{"formula": "hexagonal GaN", "case": "Zn–F defect pair (Zn_Ga–F_i), charge -1, spin 1/2, about Cs symmetry, nucleus: Ga with 4 N at 1.95 to 1.96 Å, 2.68 Å from the atom with the most spin", "xc": "HSE", "remark": "the isotropic part lacks core polarization", "⁶⁹Ga principal hyperfine coupling constant (smallest in magnitude) [MHz]": -26.0, "gallium-69 hyperfine parameter along the principal axis of second-strongest coupling [MHz]": -27.8, "largest-magnitude principal value of the ⁶⁹Ga hyperfine tensor [MHz]": -28.8}
{"formula": "β-Ga2O3", "case": "In–Zn defect pair (In_Ga–Zn_Ga), charge 0, spin 1/2, on the Ga site with 4 O at a mean 1.84 Å and the Ga site with 6 O at a mean 2.00 Å, about Cs symmetry, nucleus: Ga with 6 O at 1.92 to 2.08 Å, 2.05 Å from the atom with the most spin, mean of 2 alike", "xc": "HSE", "remark": "the isotropic part lacks core polarization", "⁶⁹Ga principal hyperfine coupling constant (smallest in magnitude) [MHz]": -49.8, "gallium-69 hyperfine parameter along the principal axis of second-strongest coupling [MHz]": -50.6, "largest-magnitude principal value of the ⁶⁹Ga hyperfine tensor [MHz]": -52.1}
{"formula": "3C-GaP", "case": "Si–vacancy defect pair (Si_Ga–V_P), charge -1, spin 1/2, about C1 symmetry, nucleus: Ga with 4 P at 2.36 to 2.37 Å, 3.99 Å from the atom with the most spin", "xc": "HSE", "remark": "a lower, rearranged state exists; the isotropic part lacks core polarization", "⁶⁹Ga principal hyperfine coupling constant (smallest in magnitude) [MHz]": 114, "gallium-69 hyperfine parameter along the principal axis of second-strongest coupling [MHz]": 116, "largest-magnitude principal value of the ⁶⁹Ga hyperfine tensor [MHz]": 134}